{"compound": "adsorbate-free Rh(111)", "system": "O atom (bonded to H and O) of intact adsorbed H2O2, coverage 1.01 per nm²", "method": "RPBE ΔSCF on r²SCAN+rVV10 geometries", "remark": "not checked against measurements; at best metastable, as a reacted form is lower", "O 1s CLS (ref. O bonded to H and O in gaseous H₂O₂, work function of the adsorbate-free surface added) [eV]": -4.25}
{"compound": "amorphous HfO₂ sandwiched between TiN(001) electrodes with 5.2 additional O atoms/nm²", "system": "O atom (bonded to 1 Ti at 1.80 Å and 2 Hf at 2.08 to 2.21 Å; bonded to the added Ti; 3.9 Å into the amorphous HfO2 from the electrode's outer plane) at Ti on Hf's site (2.6 Å into the amorphous HfO2 from the electrode's outer plane) in a stack", "method": "LAK ΔSCF on r²SCAN geometries", "remark": "atoms' shifts narrowly missed their lab check; one small model of the interface; the stack has a lower, rebuilt form; the shift's zero is unsure by a few tenths of an eV", "O 1s XPS peak shift toward higher binding energy relative to the mean line of defect-free a-HfO₂ at 3–5.5 Å from the metal [eV]": -0.38}
{"compound": "monoclinic gallia", "system": "interstitial C atom (Cᵢ), charge +2, atom: O with 1 C at 1.31 Å and 1 Ga at 1.99 Å, 1.3 Å from the defect", "method": "PBEsol ΔSCF on r²SCAN geometries", "remark": "such values missed their lab check", "O 1s XPS chemical shift vs. the equivalent site in the defect-free crystal [eV]": 3.01, "ΔEB(O 1s) relative to the perfect-crystal O site average [eV]": 2.79}
{"compound": "amorphous SiO₂ surface at a coverage of 4.1 OH per nm²", "system": "O atom (in a molecule with no bond to the surface; bonded to C and Hf; accepting an H bond from O) of intact adsorbed Hf(MeCp)2Me(OMe), coverage 0.69 per nm²", "method": "r²SCAN ΔSCF on r²SCAN+rVV10 geometries", "remark": "not checked against measurements; one small patch, and a learned potential made the glass; the surface is metastable, as it has a lower form", "core-level O 1s binding-energy shift (relative to O bonded to C and Hf in gaseous Hf(MeCp)2Me(OMe)) [eV]": 0.65, "initial-state part of the O 1s shift (relative to O bonded to C and Hf in gaseous Hf(MeCp)2Me(OMe)) [eV]": 1.22, "final-state (screening) part of the O 1s shift (relative to O bonded to C and Hf in gaseous Hf(MeCp)2Me(OMe)) [eV]": -0.57}
{"compound": "cubic yttrium(III) oxide", "system": "Y vacancy (V_Y), charge -3, on the Y site with 6 O at 2.28 Å, atom: O with 3 Y at 2.13 to 2.24 Å, 2.6 Å from the defect", "method": "HSE06 ΔSCF on r²SCAN geometries", "remark": "such values missed their lab check", "ΔBE(O 1s) vs. defect-free bulk [eV]": -1.53}
{"compound": "a-InGaZnO₄ (cooling rate 270 K/ps)", "system": "O atom (neighbours Zn at 1.86 Å (which has 3 O), Ga at 1.92 Å (4 O), Zn at 2.14 Å (5 O), In at 2.27 Å (5 O); 3.47 Å from the defect) at an O vacancy (charge +2; the missing O was bonded to 1 In and 2 Zn; nearest metals Zn at 2.6 Å, Zn at 2.7 Å, In at 3.1 Å, Zn at 3.5 Å and Ga at 3.6 Å)", "method": "HSE06 ΔSCF on r²SCAN geometries", "remark": "not checked against measurements; a learned potential made the glass; includes a lasting rearrangement of the glass; without the cell's charged background, about 0.2 eV higher per unit of positive charge", "O 1s core-level shift (CLS) from the mean O binding energy in the pristine film [eV]": 1.03}
{"compound": "4H-carborundum", "system": "O incorporated on the C sublattice adjacent to a C-on-Si antisite defect (O_C–C_Si), 4H polytype, charge 0, on the Si site with 4 C at 1.88 to 1.89 Å and the C site with 4 Si at 1.88 to 1.90 Å, atom: O with 3 Si at 1.83 to 1.84 Å, part of the defect", "method": "HSE06 ΔSCF on r²SCAN geometries", "remark": "such values missed their lab check", "O 1s BE shift referenced to the oxygen-on-carbon defect with charge +2 [eV]": -1.17}
{"compound": "SiO₂/4H-SiC(112̄0) stack", "system": "O atom (bonded to 2 Si at 1.59 Å with an angle of 174°; 3.2 Å from the defect's centre; 2.2 Å into the amorphous SiO2 from the interface) at a Si dangling bond (backed by three C) with added F (charge 0; 0.2 Å into the 4H-SiC from the interface) in a stack", "method": "r²SCAN ΔSCF on HSE06 geometries", "remark": "atoms' shifts narrowly missed their lab check; one small model of the interface", "O 1s core-level shift relative to the same atom in the defect-free structure [eV]": -0.13}
{"compound": "amorphous indium gallium zinc oxide with an atomic ratio of In:Ga:Zn = 10:1:1", "system": "O atom (neighbours Zn at 1.94 Å (which has 4 O), Ga at 1.99 Å (5 O), In at 2.19 Å (6 O), In at 2.37 Å (6 O); 1.52 Å from the defect) at an O vacancy (charge +2; the missing O was bonded to 3 In and 1 Zn; nearest metals Zn at 2.1 Å, In at 2.2 Å, In at 2.3 Å, In at 2.3 Å and Ga at 3.4 Å)", "method": "r²SCAN ΔSCF", "remark": "not checked against measurements; a learned potential made the glass; without the cell's charged background, about 0.2 eV higher per unit of positive charge", "O 1s core-level shift (CLS) from the mean O binding energy in the pristine film [eV]": 0.34}
{"compound": "Si₄O₅N₂/Si(001) stack", "system": "O atom (bonded to 2 Si at 1.63 to 1.65 Å with an angle of 121°; 5.3 Å from the defect's centre; 1.9 Å into the Si from the interface) at interstitial H (charge -1; 0.7 Å into the Si from the interface) in a stack", "method": "HSE06 ΔSCF", "remark": "atoms' shifts narrowly missed their lab check; one small model of the interface; includes this model's interface dipole", "O 1s binding energy shift relative to the average inside the defect-free amorphous Si₄O₅N₂ [eV]": -1.64}
{"compound": "amorphous oxide of Ga and Zn in the atomic ratio 2:1", "system": "O atom (neighbours Ga at 1.86 Å (which has 4 O), Ga at 1.90 Å (5 O), Ga at 2.04 Å (5 O); 3.81 Å from the defect) at an O vacancy (charge 0; the missing O was bonded to 3 Ga; nearest metals Ga at 1.4 Å, Ga at 1.6 Å, Ga at 2.3 Å, Zn at 3.2 Å and Ga at 3.3 Å)", "method": "HSE06 ΔSCF on r²SCAN geometries", "remark": "not checked against measurements; a learned potential made the glass", "O 1s core-level shift (CLS) from the mean O binding energy in the pristine film [eV]": -0.10}
{"compound": "amorphous indium gallium zinc oxide with an atomic ratio of In:Ga:Zn = 2:1:2", "system": "O atom (neighbours Zn at 1.98 Å (which has 4 O), Zn at 2.00 Å (4 O), In at 2.09 Å (5 O), Zn at 2.16 Å (5 O); 2.48 Å from the defect) at interstitial H (charge -1; as H on metal; nearest metals Zn at 1.5 Å, Zn at 1.9 Å, Zn at 2.3 Å, In at 2.7 Å and Zn at 3.3 Å)", "method": "r²SCAN ΔSCF", "remark": "not checked against measurements; a learned potential made the glass; usually not the lowest form at this charge; includes a lasting rearrangement of the glass; without the cell's charged background, about 0.2 eV higher per unit of positive charge", "O 1s core-level shift (CLS) from the mean O binding energy in the pristine film [eV]": -0.64}
{"compound": "wurtzite ZnO", "space_group": "P63mc", "system": "Mg on Zn's site next to Na on Zn's site, charge -1, atom: O with 1 Mg at 1.91 Å, 2 Zn at 1.91 Å and 1 Na at 2.18 Å, 1.9 Å from the defect", "method": "PBEsol ΔSCF on r²SCAN geometries", "remark": "such values missed their lab check", "ΔBE(O 1s) vs. defect-free bulk [eV]": -1.22}
{"compound": "α-Al₂O₃ (0001) (hydroxylated, bridging OH: 15.3 nm⁻²)", "system": "O atom (in C2H6AlO3; bonded to 2 O) of the adsorbed product of the step O-AlMe2* + O3 → O-AlMe(CH2-OOOH)* (earlier: AlMe3 monomer binds at O-H and loses Me as CH4), coverage 0.73 per nm²", "method": "PBEsol ΔSCF on r²SCAN+rVV10 geometries", "remark": "not checked against measurements; the product may have lower forms; less sure, as electrons probably drifted into a level that the hole pulls down", "core-level O 1s binding-energy shift (relative to O bonded to 2 O in gaseous O3) [eV]": -8.94}
{"compound": "hexagonal La2O3", "space_group": "P-3m1", "system": "Si on La's site, charge +1, atom: O with 1 Si at 1.65 Å and 3 La at 2.66 to 2.81 Å, 1.6 Å from the defect", "method": "r²SCAN ΔSCF", "remark": "such values missed their lab check", "O 1s XPS chemical shift vs. the equivalent site in the defect-free crystal [eV]": 1.19, "ΔEB(O 1s) relative to the perfect-crystal O site average [eV]": 1.32, "initial-state contribution to the O 1s core-level shift relative to the same site in the perfect crystal [eV]": 0.59, "ΔEB(O 1s) due to final-state effects (vs. the same site in the pristine host) [eV]": 0.60}
{"compound": "adsorbate-free Mo(110)", "system": "O atom (bonded to C, and to Mo of the surface) of intact adsorbed benzaldehyde, coverage 0.89 per nm²", "method": "r²SCAN ΔSCF on r²SCAN+rVV10 geometries", "remark": "not checked against measurements", "core-level O 1s binding-energy shift (relative to O bonded to C in gaseous benzaldehyde, after adding the adsorbate-free surface's work function) [eV]": -1.84, "initial-state part of the O 1s shift (relative to O bonded to C in gaseous benzaldehyde, after adding the adsorbate-free surface's work function) [eV]": 1.25, "final-state (screening) part of the O 1s shift (relative to O bonded to C in gaseous benzaldehyde, after adding the adsorbate-free surface's work function) [eV]": -3.09}